Calculated properties

Task: estimate the r2SCAN+rVV10 result for Mg2Ga2Se5 [P-3m1].
Answer: splitting of the top two valence bands 0.00 eV